Simulation summary

tetragonal Fe$_{3}$Co (I4/mmm, no. 139) by r²SCAN => Re(ε) at 633 nm -2.6, imaginary part of the dielectric function at 633 nm 21
hexagonal GdYF$_{6}$ (P-6, no. 174) by r²SCAN => ΔE$_{hull}$ 21 meV atom⁻¹, E$_{coh}$ per atom 6.11 eV per atom, density 5.44 g/cm³
monoclinic (C$_{3}$H$_{6}$O)(Br$_{2}$) (C2/c, no. 15) by r²SCAN+rVV10 shifted to the HSE06 gap => refractive index in the long-wavelength limit 1.81, electronic contribution to the dielectric constant 3.27, refractive index n (λ = 589 nm) 1.89, static electronic birefringence 0.441, refractive-index anisotropy at 589 nm 0.556, ν$_{d}$ 12
tetragonal Ni$_{5}$Zn$_{4}$In (P4/mmm, no. 123) by r²SCAN => density of states at the Fermi level 0.55 per eV per atom
tetragonal potassium hexachlorostannate(IV) by r²SCAN+rVV10 => hole eff. mass (ab plane) 3.4 m_0, hole effective mass along the c axis 1.8 m_0
tetragonal LaRhPtGe$_{2}$ (P4/nmm, no. 129) by r²SCAN => lanthanum 5d occupation number per atom 2.1, normalized first moment of the occupied La 5d projected density of states about E$_{F}$ -2.89 eV, lanthanum 4f occupation number per atom 0.2, normalized first moment of the occupied La 4f projected density of states about E$_{F}$ -2.18 eV, rhodium 4d occupation number per atom 8.4, normalized first moment of the occupied Rh 4d projected density of states about E$_{F}$ -2.92 eV
Li2RhPtCd2In2 (P-4m2) by r²SCAN => volume per atom 17.0 Å3/atom
monoclinic Cu$_{3}$(PO$_{4}$)$_{2}$ (cupric phosphate) (P2$_{1}$/c, no. 14) by r²SCAN+U => net spin moment 0.00 μ_B/atom
monoclinic LiAcI$_{4}$ (C2/m, no. 12) by r²SCAN+rVV10 shifted to the HSE06 gap => photon energy hν at the 1 per micron onset of direct absorption 4.30 eV, calculated energy difference ΔE (absorption onset minus band gap) 0.99 eV, photon energy hν at the 10 per micron onset of direct absorption 4.62 eV, optical absorption coefficient for vertical transitions at a wavelength of 589 nm 0.00 per μm, ideal solar cell efficiency η (thickness L = 0.5 μm, direct absorption) 0.1 %
rhombohedral Bi$_{2}$MgTiO$_{6}$ (bismuth magnesium titanate) (R3, no. 146) by r²SCAN => shear modulus 43.8 GPa, modulus of elasticity in tension 115 GPa, Poisson's ratio 0.31, density 7.72 g/cm³, inverse volume compressibility 94.6 GPa, Ranganathan–Ostoja-Starzewski anisotropy index 2.7
Ba-Ir-Bi compound Ba6IrBi2 (No. 14) by r²SCAN+rVV10 => Ba 5d projected DOS at the Fermi level (states/eV per Ba atom) 0.25, Ir 5d projected DOS at the Fermi level (states/eV per Ir atom) 0.066, Bi 6s projected DOS at the Fermi level (states/eV per Bi atom) 0.004, Bi 6p projected DOS at the Fermi level (states/eV per Bi atom) 0.084
tetragonal Sc$_{5}$Au$_{4}$Ga (P4/mmm, no. 123) by r²SCAN => DOS at E$_{F}$ with SOC 0.59 per eV per atom
triclinic Nd$_{2}$GdAuO$_{6}$ (P-1, no. 2) by r²SCAN => volume per atom 14.8 Å3/atom
CuNiCoSe4 (Imma) by r²SCAN => copper 3d occupation number per atom 9.6, normalized first moment of the occupied Cu 3d projected density of states about E$_{F}$ -2.81 eV, nickel 3d occupation number per atom 8.6, normalized first moment of the occupied Ni 3d projected density of states about E$_{F}$ -2.78 eV, cobalt 3d occupation number per atom 7.7, normalized first moment of the occupied Co 3d projected density of states about E$_{F}$ -1.95 eV
orthorhombic Mg$_{2}$TaN$_{3}$ (Cmc2$_{1}$, no. 36) by r²SCAN with spin–orbit coupling => magnitude of the valence-band spin splitting 16 meV, spin-splitting energy ΔE (CB) 0.00 meV
monoclinic Cs$_{2}$RbAcCl$_{6}$ (C2/m, no. 12) by r²SCAN+rVV10 shifted to the HSE06 gap => photon energy hν at the 1 per micron onset of direct absorption 6.59 eV, calculated energy difference ΔE (absorption onset minus band gap) 0.17 eV, photon energy hν at the 10 per micron onset of direct absorption 7.37 eV, optical absorption coefficient for vertical transitions at a wavelength of 589 nm 0.00 per μm, ideal solar cell efficiency η (thickness L = 0.5 μm, direct absorption) 0.0 %
ZnIn2TeS3 (P2/m) by r²SCAN+rVV10 => dE_g/dP 25.4 meV/GPa, calculated ∂E$_{g}$/∂(ln V) -0.85 eV, calculated change in the smallest direct energy gap per unit volumetric strain -0.84 eV, inverse volume compressibility 33.7 GPa
trigonal MnGaIO$_{6}$ (P-31c, no. 163) by r²SCAN => ΔE$_{hull}$ 160 meV atom⁻¹, E$_{coh}$ per atom 3.90 eV per atom, density 5.63 g/cm³, SOC-corrected formation energy -1.185 eV per atom
rhombohedral SrHgAl$_{2}$Br$_{8}$ (R-3, no. 148) by r²SCAN+rVV10 => electron effective mass m* 0.58 m_0
monoclinic AgGaTeS (Cc, no. 9) by r²SCAN+rVV10 => hole effective mass m$_{h}$* at 23° from the (100) normal 0.20 m_0, hole effective mass along the b axis 0.79 m_0, effective mass of holes at 23° to the c-axis 1.1 m_0
orthorhombic Pd$_{2}$PtSe$_{4}$ (Imma, no. 74) by r²SCAN => volume-normalised absorption cross-section of a small spherical particle in water over 400–700 nm 19 μm²/μm³, volume-normalised absorption cross-section of a small spherical particle in water over 700–1350 nm 4.4 μm²/μm³
rhombohedral Sc$_{2}$Rh$_{3}$Si (R-3m, no. 166) by r²SCAN => ΔE$_{f}$ -1.02 eV per atom
rhombohedral ZnSnSbAs (R3m, no. 160) by r²SCAN+rVV10 => electron effective mass m* 0.17 m_0
HfVO4 (C2/m) by r²SCAN+U => electron density-of-states effective mass 8.4 m_0, effective density of states in the conduction band at 300 K 6.1e+20 cm⁻³, energy separation to the next conduction band of the same spin 0.00 eV, energy offset to the CBM of the other spin channel 0.67 eV, m$_{h}$* 4.5 m_0, valence-band density-of-states effective mass 6.0 m_0